Formula; Symmetry; Theory; Remark; Formation energy [eV per atom]
Sc2BiSbO6; R3; WC; -; -2.55
Na6O2ClBr; Cmmm; PBEsol; -; -1.46
Ca2MgAg4In3; P-4m2; PBEsol+D3(BJ); doubtful: it includes the strain energy of another functional's geometry; -0.22
CrFe2Ni9; P4/mmm; SevenNet-l3i5 (machine-learned potential); -; -0.07